Calculated properties

- AuSb2 (space group Pa-3), Pd substituting for Au, 1 in 8: r²SCAN substitution energy -0.85 eV